Within DFT-PBEsol, a neutral Cd_i center in rhombohedral MgCd3SeTe3 (space group R3m) (32-atom host supercell, chemical potentials taken from the elemental phases) is found to have an E_f of 1.9 eV.

Within vdW-DF3-opt1, a neutral V_Cu center in cubic Ca-Rh-Cu compound CaRhCu4 (space group F-43m) (24-atom host supercell, chemical potentials taken from the elemental phases) (remark: doubtful: it includes the strain energy of another functional's geometry) is found to have an E_f of 1.1 eV.

A neutral V_Se center (site 3 of 3) in monoclinic PbCd5S3Se3 (space group Cm) (36-atom host supercell, chemical potentials taken from the elemental phases) was studied in MACE-MPA-0 (machine-learned potential), where its E_f equals 2.2 eV.

A neutral Te_i center in tetragonal La2BiSbTe2 (space group P-4m2) (24-atom host supercell, chemical potentials taken from the elemental phases) was studied in DFT (LDA) (remark: doubtful: it includes the strain energy of another functional's geometry), where its E_f equals 2.5 eV.

A neutral V_Ni center (next to 8 Al, 4 Ni and 2 Ru) in tetragonal Ti-Ru-Ni-Al compound Ti2Ru3Ni2Al3 (space group P4mm) (40-atom host supercell, chemical potentials taken from the elemental phases) was studied in MACE-MPA-0 (machine-learned potential), where its E_f equals 1.4 eV.

A neutral Al-on-In antisite in In2Al2P3As (space group Fmm2) (32-atom cell, from the pure elements) was studied in PBEsol+D3(BJ) (remark: doubtful: it includes the strain energy of another functional's geometry), where its E_f equals -0.5 eV.

A neutral Al_Zn center in tetragonal Ti-Cu-Zn-Al compound TiCu4ZnAl2 (space group P4/mmm) (32-atom host supercell, chemical potentials taken from the elemental phases) was studied in DFT-r2SCAN, where its E_f equals -0.3 eV.

Within DFT-PBEsol, a neutral Ag-on-Mn antisite in AgMnInTe3 (space group P1) (36-atom cell, from the pure elements) is found to have an E_f of 0.0 eV.

A neutral Te interstitial in Hf5Se7Te3 (space group Cm) (30-atom cell, from the pure elements) was studied in HSE06+D3(BJ) (remark: doubtful: it includes the strain energy of another functional's geometry), where its E_f equals 1.6 eV.

A neutral Sr vacancy in SrPt3Si2 (space group P63/mmc) (36-atom cell, from the pure elements) was studied in MS-PBEl (remark: doubtful: it includes the strain energy of another functional's geometry), where its E_f equals 3.8 eV.

A neutral Ag vacancy (site 1 of 3) in Mg3AuAg2 (space group P-3m1) (36-atom cell, from the pure elements) was studied in DFT-r2SCAN, where its E_f equals 0.3 eV.

Within DFT-HSE06, a neutral V_O center (site 1 of 3) in monoclinic YCrO4F (space group C2/m) (28-atom host supercell, chemical potentials taken from the elemental phases) is found to have an E_f of 2.4 eV.

Within DFT-HSE06, a neutral C_i center in trigonal Hf6CN2 (space group P-31m) (27-atom host supercell, chemical potentials taken from the elemental phases) (remark: doubtful: it includes the strain energy of another functional's geometry) is found to have an E_f of -1.9 eV.

Within OFR2, a neutral Si-on-Ge antisite (3-fold site) in Pt3Pd3Ge2Si (space group P3) (27-atom cell, from the pure elements) (remark: doubtful: it includes the strain energy of another functional's geometry) is found to have an E_f of -0.6 eV.

A neutral V_Sc center (next to 2 As, 3 Bi and 1 Sb) in monoclinic Sc4AsSbBi2 (space group P2/m) (32-atom host supercell, chemical potentials taken from the elemental phases) was studied in DFT-PBEsol, where its E_f equals 3.4 eV.

Within DFT-HSE06, a neutral Li_i center in rhombohedral cesium lanthanum indium bromide (CsLaIn2Br6) (space group R3) (40-atom host supercell, chemical potentials taken from the elemental phases) (remark: doubtful: it includes the strain energy of another functional's geometry) is found to have an E_f of 0.5 eV.

A neutral V_Se center (site 3 of 7) in monoclinic TaW3SSe7 (space group Cm) (24-atom host supercell, chemical potentials taken from the elemental phases) was studied in HSE06+D3(BJ) (remark: doubtful: it includes the strain energy of another functional's geometry), where its E_f equals 3.1 eV.

A neutral V_Mo center (site 1 of 2) in monoclinic tantalum tungsten molybdenum sulfide (TaWMo2S8) (space group Pm) (24-atom host supercell, chemical potentials taken from the elemental phases) was studied in SOGGA11 (remark: doubtful: it includes the strain energy of another functional's geometry), where its E_f equals 6.8 eV.

A neutral v_K center in cubic potassium vanadium bromide (K2VBr6) (space group Fm-3m) (36-atom host supercell, chemical potentials taken from the elemental phases) was studied in mBEEF (remark: doubtful: it includes the strain energy of another functional's geometry), where its E_f equals 4.1 eV.

Within SevenNet-0 (machine-learned potential), a neutral F_i center in tetragonal Sr2Zr2Sb2OF2 (space group I4/mmm) (36-atom host supercell, chemical potentials taken from the elemental phases) is found to have an E_f of -3.7 eV.

A neutral Al_i center in orthorhombic indium aluminum nitride (InAl4N5) (space group Imm2) (50-atom host supercell, chemical potentials taken from the elemental phases) was studied in r²SCAN+D3(BJ)-ATM (remark: doubtful: it includes the strain energy of another functional's geometry), where its E_f equals 5.3 eV.

Within SCAN+rVV10, a neutral V_Ga center (site 2 of 3) in triclinic Ga3Al3PAs5 (space group P1) (24-atom host supercell, chemical potentials taken from the elemental phases) (remark: doubtful: it includes the strain energy of another functional's geometry) is found to have an E_f of 3.5 eV.

A neutral V_Ni center (12-fold site) in triclinic nickel phosphide (Ni12P5) (space group P-1) (34-atom simulation cell, P-rich chemical potentials) was studied in DFT-r2SCAN, where its E_f equals -0.2 eV.

A neutral Li_i center in monoclinic CsAgPSe3 (space group P21/c) (24-atom host supercell, chemical potentials taken from the elemental phases) was studied in DFT-PBEsol, where its E_f equals -0.2 eV.